DFT results

Crystal & Space group & Case & Functional & Remark & Result \\
\hline
an isolated pair of neutral Li and Ag atoms & - & lowest electronic state found, head-on collision, by centre-of-mass energy & scalar-relativistic r2SCAN & not checked against measurements & r_min(E = 1 eV) 1.578 Å; r_min(E = 3 eV) 1.442 Å; r_min(E = 10 eV) 1.212 Å; r_min(E = 30 eV) 0.978 Å; r_min(E = 100 eV) 0.721 Å; r_min(E = 300 eV) 0.506 Å \\
rutile tin dioxide & P4_2/mnm & Ni_i defect, optimal growth conditions for doping, Ni at 0 eV on a chemical-potential scale where the pure element is 0 & r2SCAN with HSE06 band edges & a lower state may be missing; the defect may not keep this charge in a larger cell; an unsure finite-size correction; not checked against measurements & defect formation energy of the +4 charge state for E_F at the valence band edge -4.21 eV \\
clean bixbyite In2O3(111) & - & reaction InCl3(py)* + 3 H* (on O) → In vacancy holding 3 H + InCl3(py)(g) (py = pyridine) at a top In atom (originally bonded to 5 O), 1.78 nm² surface cell & r2SCAN+rVV10 & not checked against measurements; a state may be metastable; the last uptake includes an O atom's return to its site & energy to desorb the etch product 2.74 eV \\
indium gallium zinc oxide & R3m & N_O defect, lattice site of multiplicity 3 and Wyckoff letter a, bonded to 3 Ga, bond lengths averaging 1.91 Å & r2SCAN with HSE06 band edges & this method missed its lab check & q_max (stable charge states) 1 e; lowest stable net charge -1 e \\
Zn/Ge co-substituted wurtzite GaN with cation-site fractions of 16.7% Zn and 16.7% Ge & - & unstressed, disorder represented by a single Ga32Zn8Ge8N48 quasirandom cell & DFT (LDA) & not checked against measurements & lattice parameter a 3.155 Å; c-axis lattice constant 5.148 Å \\
WSi2 & I4/mmm & C11b structure, in uniaxial strain normal to (110), lateral lattice held & DFT-r2SCAN & past the first instability in r2SCAN & true tensile stress σ at ε = 12% 36.4 GPa; true tensile stress σ at ε = 15% 40.0 GPa; true tensile stress σ at ε = 18% 42.1 GPa; true tensile stress σ at ε = 21% 43.0 GPa; true tensile stress σ at ε = 24% 42.9 GPa; true tensile stress σ at ε = 27% 42.1 GPa \\
bare RuAl(110) surface & - & surface Ru atom (bonded to 6 Al and 4 Ru, and to C and O of the adsorbate; 0.1 Å above the adsorbate-free surface's top heavy atom) beside intact adsorbed EtCOOH, coverage = 1.00/nm2 & RPBE ΔSCF on r2SCAN+rVV10 geometries & its lab check passed, but had no case like this; its calibration, in a metal, may not carry over & binding energy E_b of the ruthenium 3d5/2 level with respect to the Fermi energy after calibration to one experimental line 279.16 eV \\
Sr-substituted Pbca HfO2 (antipolar orthorhombic), Sr/(all cations) = 6.25%, compensating O vacancy site fraction = 3.12% & - & unstressed, disorder represented by a single Hf30Sr2O62 quasirandom cell & DFT (LDA) & not checked against measurements & relative energy with respect to the ferroelectric Pca2_1 phase -24.3 meV per formula unit \\
gas-phase reaction SnH3(SiH3) → SnH3 + SiH3 & - & - & r2SCAN-D4//PBE0-D3(BJ) & - & ΔH_diss(298 K) of the bond 259.2 kJ mol⁻¹ \\
the gas-phase reaction CFCl3 → CCl3 + F & - & - & a collision-limit estimate on r2SCAN-D4//PBE0-D3(BJ) & not checked against measurements & log10 of an upper bound on the high-pressure rate constant in s⁻¹ at 200 °C -28.9; log10 of an upper bound on the high-pressure rate constant in s⁻¹ at 300 °C -20.7; log10 of an upper bound on the high-pressure rate constant in s⁻¹ at 400 °C -15.0 \\
α-alumina & - & As_O defect, energetically preferred configuration in each charge state & DFT-HSE06 & not checked against measurements & relaxation volume for q = +1, E_F at the VBM 19.4 Å3; relaxation volume in charge state +1 with the Fermi level at the conduction band minimum 27.7 Å3; strain derivative of the defect formation energy, dE_f/dε, for biaxial tension in the (001) plane, q = +1, E_F at the VBM -500 meV/%; strain sensitivity of the defect formation energy under [100] uniaxial tensile stress, signed minimum over orientations (q = +1, Fermi level at VBM) -223 meV/%; formation energy change per unit tensile strain under [100] uniaxial stress, highest value over orientations, q = +1, E_F at the valence band maximum -90 meV/% \\
hafnium lead carbide & P6_3/mmc & - & DFT-r2SCAN & not checked against measurements & total Fermi surface area, summed over both spins 23.1 Å⁻²; average Fermi velocity 7.70 ×10⁵ m/s; g(E_F), electronic density of states per atom at the Fermi level 0.369 states/(eV atom) \\